| crystal | space group | functional | bulk modulus B_0 [GPa] |
|---|---|---|---|
| Bi6Mg26Th4O43 | P-1 | r2SCAN+U | 110 |
| Hg2TeS | I-42d | r2SCAN+rVV10 | 51 |
| Ta21Se4S3 | C2/m | r²SCAN | 119 |
| Dy3O4I | P4/mmm | r²SCAN | 71 |
| Ba9Nb10O30 | P-1 | r²SCAN | 188 |
| Pd3Se | Cmcm | GGA-PBEsol | 135 |
| Mn4AlN5 | R-3m | r²SCAN | 209 |
| SrY6ThON7 | P4/mmm | r2SCAN+rVV10 | 160 |